Simulation summary

rev-vdW-DF2 predicts that a (10-10)-oriented surface of hexagonal osmium in P6<sub>3</sub>/mmc, hexagonal (14.2 Å film) has a density of states within about 0.2 eV of the Fermi level of 0.952 states/eV per atom.

PBEsol gives a (0 0 1)-oriented surface of rocksalt nickel(II) oxide (10.2 Å film) (remark: not the ground state; doubtful) a density of states within about 0.2 eV of the Fermi level of 0.788 states/eV per atom, a spin polarisation near the Fermi level of -26.94 % and a largest spin moment on one atom of 1.071 μB.

PBE gives a (11-20)-oriented surface of hexagonal ordered Ta<sub>0.5</sub>Nb<sub>0.5</sub>C in P-6m2, hexagonal (3.7 Å film) a density of states within about 0.2 eV of the Fermi level of 0.292 states/eV per atom.

r²SCAN gives tetragonal Sr<sub>2</sub>CuO<sub>4</sub> in I4/mmm, tetragonal a density of states within about 0.2 eV of the Fermi level of 0.407 states/eV per atom.